Calculations on the (100) surface of YRhBi2 (P4/nmm) (4.5 Å film) with DFT (r2SCAN) yield a near-Fermi-level density of states (DOS, window half-width ≈ 0.2 eV) of 0.274 states/eV per atom.
Calculations on the (100) surface of GaZn8Ag2 (C2/m) (d_slab = 6.7 Å) with HSE12 yield a near-Fermi-level density of states (DOS, window half-width ≈ 0.2 eV) of 0.225 states/eV per atom.